At the r²SCAN ΔSCF on r²SCAN+rVV10 geometries level, a surface O atom (bonded to H and 2 Al; donating an H bond to F; 2.0 Å below the adsorbate-free surface's top heavy atom) beside reacted HF (split into F (on Al) and H (on O)) on amorphous Al2O3 bearing 7.2 fluorine atoms per square nanometer (coverage = 0.90/nm2) (remark: its lab check passed, but had no case like this; one small patch, and a learned potential made the glass; the surface is metastable, as it has a lower form; other products may be lower) shows an EB(O 1s) (adsorbate-free surface E_vac = 0, calibrated to one experimental line) of 539.63 eV, an O 1s BE shift from the substrate signal of 1.91 eV, an initial-state contribution to the O 1s core-level shift relative to the substrate peak of 0.99 eV and a final-state relaxation term in BE(O 1s) − BE(substrate O 1s) of 0.92 eV.

According to PBEsol ΔSCF on r²SCAN+rVV10 geometries, a surface O atom (bonded to H, and to S of the adsorbate; accepting an H bond from O, donating an H bond to O; 0.5 Å above the adsorbate-free surface's top heavy atom) beside reacted atomic S (turned into HOS (with OH from the slab, on Si)) on α-cristobalite SiO2(101) slab with single (Q3) silanols at a coverage of 4.9 nm⁻² (coverage = 0.61/nm2) (remark: its lab check passed, but had no case like this; other products may be lower) has an EB(O 1s) (adsorbate-free surface E_vac = 0, calibrated to one experimental line) of 538.64 eV and an O 1s BE shift from the substrate signal of 0.70 eV.

At the PBEsol ΔSCF on r²SCAN geometries level, an O atom (bonded to 1 Al at 1.85 Å and 2 Hf at 2.03 to 2.73 Å; 2.0 Å into the amorphous HfO2 from the electrode's outer plane) in a stack of amorphous HfO2 layer between (001)-oriented Ti3AlC electrodes (remark: atoms' shifts narrowly missed their lab check; one small model of the interface; the stack's own moments are left out; the oxide's binding energies are probably too high) shows an O 1s BE (vs. EF, calibrated to one measured line) of 530.30 eV.

At the PBEsol ΔSCF on r²SCAN+rVV10 geometries level, a surface O atom (bonded to 3 Hf, and to Hf of the adsorbate; 1.2 Å below the adsorbate-free surface's top heavy atom) beside reacted HfCl4 (split into Cl3Hf (on Hf and O) and Cl (on Hf)) on hydroxylated monoclinic HfO2(-111), with 2.3 terminal OH and 2.3 bridging OH per nm² (coverage 0.76 per nm²) (remark: its lab check passed, but had no case like this; other products may be lower) shows an EB(O 1s) (adsorbate-free surface E_vac = 0, calibrated to one experimental line) of 535.18 eV and an O 1s BE shift from the substrate signal of -0.17 eV.